{"formula": "reaction Mo((CH3)3CN)2(N(CH3)2)2* → Mo(CH3C(CH2)(CH3)N)((CH3)3CN)(N(CH3)2)2* + H* on Mo(110) precovered with 11.4 Si per nm²", "case": "lateral cell area: 1.75 nm²", "xc": "harmonic transition-state theory on rev-vdW-DF2", "remark": "this method missed its lab check on clean surfaces' barriers; may be too fast, as any rise to the separated fragments isn't counted", "log10 of the reactive sticking coefficient at 300 °C": -1.4}
{"formula": "the reaction HCl* → Cl* + H* on Rh(111) precovered with 4.0 Cl per nm²", "case": "1.01 nm² cell", "xc": "harmonic transition-state theory on rev-vdW-DF2", "remark": "this method missed its lab check on clean surfaces' barriers; any barrier to entering the layer is left out; the saddle is mainly another motion than the bond's breaking", "common logarithm of the reaction probability per surface collision from the gas phase at 300 °C, layer blocking not included": -0.1}
{"formula": "bond-breaking step HCOOH* → CHOH* + oxygen adatom on ruthenium (0001) with a preadsorbed CO density of 5.9 nm⁻²", "case": "lateral cell area: 1.02 nm²", "xc": "harmonic transition-state theory on r2SCAN+rVV10//rev-vdW-DF2", "remark": "the same calculation in rev-vdW-DF2 missed its lab check on clean surfaces' barriers; any barrier to entering the layer is left out", "common logarithm of the reaction probability per surface collision from the gas phase at 300 °C, layer blocking not included": -2.9}
{"formula": "Al(CH3)3* → Al(CH3)2* + CH3* on CH3-precovered, Al-terminated θ-CuAl2(001) (4.1 CH3/nm²)", "case": "lateral cell area: 1.46 nm²", "xc": "harmonic transition-state theory on RPBE//rev-vdW-DF2", "remark": "the saddle has no imaginary mode on a rigid slab; the surface itself rearranges; may be too fast, as any rise to the separated fragments isn't counted", "common logarithm of the reaction probability per surface collision from the gas phase at 300 °C, layer blocking not included": -12.0}
{"formula": "decomposition of surface-bound HCHO to surface-bound HCO and H on Ir(111) with 13.6 coadsorbed F atoms per nm²", "case": "lateral cell area: 1.03 nm²", "xc": "harmonic transition-state theory on optB88-vdW//rev-vdW-DF2", "remark": "the same calculation in rev-vdW-DF2 missed its lab check on clean surfaces' barriers; any barrier to entering the layer is left out", "common logarithm of the reaction probability per surface collision from the gas phase at 300 °C, layer blocking not included": 0.0}
{"formula": "reaction HCl* → Cl* + H* on Si-terminated tetragonal MoSi2(112) precovered with 3.2 Cl per nm²", "case": "lateral cell area: 1.24 nm²", "xc": "harmonic transition-state theory on RPBE//rev-vdW-DF2", "remark": "any barrier to entering the layer is left out", "common logarithm of the reaction probability per surface collision from the gas phase at 300 °C, layer blocking not included": -5.0}